Formula; Symmetry; Method; Result
tetragonal MgZn3Se4; I-42m, No. 121; DFT-HSE06; "a-axis lattice thermal conductivity at 300 K (BTE, HSE06) 12.92 W/(m K); bb component of the lattice thermal conductivity tensor at 300 K (BTE with HSE06 force constants) 12.92 W/(m K); κL along c at 300 K (HSE06, phonon BTE) 12.99 W/(m K); Λ50 at 300 K (phonon BTE, HSE06) 149.4 nm; directionally averaged lattice thermal conductivity κL of the isotopically pure crystal at 300 K from the HSE06 phonon BTE 13.51 W/(m K); fraction of the scattering of heat-carrying phonons arising from four-phonon (4ph) processes in an HSE06 Boltzmann transport calculation at 300 K 14.0 %"
hexagonal GaTi4N3; P63/mmc, No. 194; DFT-r2SCAN; electrical resistivity at 300 K 49.3 μΩ-cm
orthorhombic K3Y(BO3)2; Pnnm, No. 58; DFT-r2SCAN; r2SCAN-BTE phonon thermal conductivity at 300 K, maximised over all directions 1.19 W/(m K)
monoclinic Y4Ga2O; P21/m, No. 11; DFT-r2SCAN; cell volume per atom 24.4 Å^3/atom